CoRu<sub>3</sub>W<sub>4</sub> in #69 by vdW-DF2 -> DOS within ~0.4 eV of E<sub>F</sub> 0.896 states/eV per atom
Nb5BGe3 in P63/mcm, neutral Ge vacancy, 36-atom cell, from the pure elements by DFT-PBEsol -> formation energy 3.28 eV